[r²SCAN+rVV10] α-cristobalite SiO2(101) surface with 4.9 single silanol groups per nm², band of the Ru-C stretch of CH bonded to two C and Ru (one mode per cell) at the reacting site before the step O-Ru(C5H5)* + HCOOH → O-Ru(O2CH)* + CpH (earlier: RuCp2 binds at O-H and loses Cp as CpH), cell area 1.6 nm² (remark: not checked against measurements; less sure, as it couples to atoms that were held): infrared intensity per cell for polarization perpendicular to the surface = 0.0 km/mol